Calculated properties

Within r²SCAN+rVV10//rev-vdW-DF2, the reaction Ni(dmap)* → Ni* + dmap* on Al/Ni-terminated NiAl(110) precovered with 5.3 Al(CH3) per nm² (0.94 nm² cell, dmap: 1-dimethylamino-2-propoxide) (remark: this method puts whole depositions too far uphill; an adsorbed state may be short-lived) is found to have a reaction energy (each species adsorbed separately) of -0.50 eV.

Within rev-vdW-DF2, Si3H8* → SiH3SiH2* + SiH3* on CoSi2(111) with Si termination and a CO precoverage of 3.6 per nm² (surface cell area 1.12 nm²) (remark: not checked against measurements; an adsorbed state may be short-lived) is found to have a reaction energy (each species adsorbed separately) of -0.91 eV.

cleavage of CHOH* into HCO* + H* on a D0₂₃ ZrAl3(110) slab terminated by Al was studied in RPBE//rev-vdW-DF2 (remark: not checked against measurements), where its reaction energy (each species adsorbed separately) equals -0.43 eV.

Within rev-vdW-DF2, the dissociation step acacH(ad) → acac(ad) + H(ad) on the Rh(100) facet (Hacac: acetylacetone (enol), acac: acetylacetonate) (remark: not checked against measurements) is found to have a reaction energy (each species adsorbed separately) of 0.03 eV.

Within r²SCAN+rVV10//rev-vdW-DF2, the dissociation step *CCHC(CC)CC → *CCHCCC + *C2 on the (110) facet of RuAl terminated by both Al and Ru (remark: not checked against measurements; the slab's lower magnetic state isn't used) is found to have a reaction energy (each species adsorbed separately) of 0.26 eV.

the reaction HfCp(NH)Cl3* → HfCp(NH)Cl2* + Cl* on Hf/N-terminated HfN(100) was studied in r²SCAN+rVV10//rev-vdW-DF2 (remark: this method puts whole depositions too far uphill), where its reaction energy (each species adsorbed separately) equals -0.02 eV.

Within r²SCAN+rVV10, the reaction Al-N-H* + TaCl5 → Al-N-TaCl4* + HCl (next cycle's ligand exchange; following N-H* + AlMe3 → N-AlMe2* + CH4 and then N-AlMe2* + NH3 → N-AlMe(NH2)* + CH4 and then N-AlMe(NH2)* + NH3 → N-Al(NH2)2* + CH4; the grafted Al is bonded to one N and two NH2 of the surface) on β-Si3N4(0001) with 6.0 NH2 and 6.0 NH per nm² (1.50 nm² cell) (remark: not checked against measurements) is found to have a reaction energy (from the separated reactants to the separated products) of -1.30 eV, a reaction energy (from the separated reactants to the separated products, at the best site found) of -1.53 eV, a reaction energy (from the separated reactants to the adsorbed products, before desorption) of -1.72 eV and a desorption energy of the gaseous product of 0.43 eV.

Within HSE06-D3(BJ)//r²SCAN+rVV10, the ligand transfer F* + Si(CH3)3(OCH3) → OCH3* + SiF(CH3)3, which hands OCH3 to a top Al atom (originally bonded to 3 O and 3 F) on fluorinated α-Al2O3(0001), with 15.3 F per nm² (1.37 nm² cell) (remark: not checked against measurements; a surface atom is also pulled from its site) is found to have a reaction energy (from the separated reactants to the adsorbed products, before desorption) of 1.34 eV.

Within r²SCAN+rVV10, the etch step *Ga + *NH2 + HI(g) → *Ga-I + NH3(g) (HI turning NH2 into NH3) on GaN(10-10) surface with one NH2 on every surface Ga atom and one H on every surface N atom (0.99 nm² surface cell) (remark: not checked against measurements) is found to have a reaction energy (from the separated reactants to the separated products) of -1.01 eV and a reaction energy (from the separated reactants to the separated products, at the best site found) of -1.12 eV.

the reaction Ni(acac)* → Ni(CH3C(O)CHC(CH2)O)* + H* on Al-terminated Ni2Al3(10-11) (acac: acetylacetonate) was studied in RPBE//rev-vdW-DF2 (remark: this method puts whole depositions too far uphill), where its reaction energy (each species adsorbed separately) equals 0.27 eV.

The etch step (*O)3SiF + HF(g) + NH3(g) → (*O)2SiF2 + *OH + NH3(g) (HF breaking the Si-O back bond, with NH3 as the proton's relay) on hydroxylated α-cristobalite SiO2(101) with 4.9 single silanols per nm² (1.63 nm² surface cell) was studied in ωB97M-V//r²SCAN+rVV10 with a CCSD(T) cluster correction (remark: not checked against measurements), where its reaction energy (from the separated reactants to the separated products) equals 0.17 eV and its reaction energy (from the separated reactants to the adsorbed products, before desorption) equals -0.41 eV.

the reaction CH2CH2CO* + O* → CHCH2CO* + OH* on Ir(100) was studied in r²SCAN+rVV10//rev-vdW-DF2 (remark: not checked against measurements), where its reaction energy (each species adsorbed separately) equals -0.31 eV.

Within r²SCAN+rVV10//rev-vdW-DF2, Si(CH3)3(OC(CH3)(CHC(CH3)(O)))* → acac* + Si(CH3)3* on Ni(111) (acac: acetylacetonate) (remark: not checked against measurements) is found to have a reaction energy (each species adsorbed separately) of 0.16 eV.

the reaction CHOH* → HCO* + H* on Si-terminated HfSi(210) (axes b < c < a) was studied in rev-vdW-DF2 (remark: not checked against measurements), where its reaction energy (each species adsorbed separately) equals -0.50 eV.

The reaction Mo(CO)6 → Mo(CO)5* + CO* (dissociative adsorption) on clean Co(0001) (0.84 nm² surface cell) was studied in RPBE//r²SCAN+rVV10 (remark: not checked against measurements; the product has a lower form), where its reaction energy (from the separated reactants to the product) equals -0.32 eV.

The etch step (*Si)3SiBr + Br(g) → (*Si)2SiBr2 + *Si• (Br• breaking the Si-Si back bond) on Si(111) whose top-layer Si atoms each carry one Br (1.15 nm² surface cell) was studied in HSE06-D3(BJ)//r²SCAN+rVV10 (remark: not checked against measurements; the product isn't quite the equation's; without the halogen atom's spin-orbit coupling), where its reaction energy (from the separated reactants to the product, at the best site found) equals 1.34 eV.

the CH3N(CH2)CH3* → CH3N(CH2)CH2* + H* step on a η2-CuAl(001) slab with Al/Cu termination, Miller indices referred to axes b < c < a was studied in RPBE//rev-vdW-DF2 (remark: not checked against measurements), where its reaction energy (each species adsorbed separately) equals 0.10 eV.

SiH3CH3* → CH3* + SiH3* on TaSi2(10-12) with Si termination and a N(CH3)2 precoverage of 3.9 per nm² (surface cell area 1.53 nm²) was studied in RPBE//rev-vdW-DF2 (remark: not checked against measurements; an adsorbed state may be short-lived; the surface itself rearranges; the layer rearranges into a higher form than its reference, and a lower one may exist), where its reaction energy (each species adsorbed separately) equals 0.91 eV.

Within r²SCAN+rVV10//rev-vdW-DF2, the reaction ZrCpCl3* + H* → ZrCl3* + CpH* on Si-terminated ZrSi2(021) (axes c < a < b) (remark: this method puts whole depositions too far uphill) is found to have a reaction energy (each species adsorbed separately) of 0.00 eV.

Within optB88-vdW//rev-vdW-DF2, the reaction Pt(CH3)2(cod)* → Pt(CH2)(CH3)(cod)* + H* on Pt(111) (cod: 1,5-cyclooctadiene) (remark: this method puts whole depositions too far uphill; an adsorbate's ring lies on the surface, and has nearly left its metal) is found to have a reaction energy (each species adsorbed separately) of -0.02 eV.

the reaction SiHCl3* → SiHCl2* + Cl* on Si-terminated PtSi(011) (axes b < a < c) precovered with 6.3 Cl per nm² (surface cell area 1.58 nm²) was studied in r²SCAN+rVV10//rev-vdW-DF2 (remark: not checked against measurements; the layer rearranges into a higher form than its reference, and a lower one may exist), where its reaction energy (each species adsorbed separately) equals 0.86 eV.

AlI2* + CuI* → AlI3* + Cu* on Al/Cu-terminated θ-CuAl2(101) was studied in rev-vdW-DF2 (remark: this method puts whole depositions too far uphill), where its reaction energy (each species adsorbed separately) equals -0.01 eV.

The etch step (*Ge)(*GeH)2Ge• + PF5(g) → (*Ge)(*GeH)2GeF + PF4(g) (the dangling bond taking F from PF5) on slab of Ge(110) whose top-layer atoms are each capped with one H (1.36 nm² surface cell) was studied in HSE06-D3(BJ)//r²SCAN+rVV10 with a ωB97M-V cluster correction (remark: not checked against measurements), where its reaction energy (from the separated reactants to the separated products) equals 0.78 eV, its reaction energy (from the separated reactants to the adsorbed products, before desorption) equals 0.40 eV and its desorption energy of the gaseous product equals 0.38 eV.

Within r²SCAN+rVV10//rev-vdW-DF2, the reaction Ru(chd)(CO)3* + O* → Ru(CO)3* + cyclo[CH(O)CH2CH2CHCHCH]* on Ru(10-15) (chd: 1,3-cyclohexadiene) (remark: this method puts whole depositions too far uphill) is found to have a reaction energy (each species adsorbed separately) of -0.04 eV.